formula	symmetry	system	functional	remark	Fermi contact hyperfine parameter a of ⁷⁷Se [MHz]	anisotropic ⁷⁷Se hyperfine coupling constant b (A∥ = a + 2b) [MHz]
β-trisilicon tetranitride	P6_3/m	N-site Se (SeN), charge +2, spin 1/2, on the N site with 3 Si at a mean 1.73 Å, about C3h symmetry, nucleus: Se with 3 Si at 2.25 Å, part of the defect and with the most spin	hybrid DFT (HSE06)	the isotropic part lacks core polarization; in a test radical the isotropic part was over 25% off the all-electron value	148	332